Task: estimate the r2SCAN meta-GGA result for a magnesium substitutional on aluminum adjacent to the hydrogen interstitial (Mg_Al–H_i) in theta-Al2O3 (in its lowest form at each charge) (remark: the pair may not be bound; not checked against measurements).
Answer: relaxation volume in charge state -2 with the Fermi level at the valence band maximum 11.4 Å^3, relaxation volume in charge state -2 with the Fermi level at the conduction band minimum -2.9 Å^3, sensitivity of the defect formation energy to biaxial tensile strain in the (001) plane, charge state -2, electron chemical potential at the VBM -203 meV/% and formation energy change per unit tensile strain under [100] uniaxial stress, q = -2, EF at the valence band maximum -77 meV/%

Q: What does rev-vdW-DF2 give for SiBr2Cl2 adsorbed on the (131) surface of C54-phase TiSi2 with mixed Si/Ti termination (lattice parameters a < b < c) (remark: this method missed its lab check; some starts fell apart, so it may be short-lived)?
A: The adsorption energy E_ads (negative = bound) is -0.88 eV and the ΔE_form (ref. HCl(g), SiH4(g), HBr(g), H2(g)) is -3.94 eV.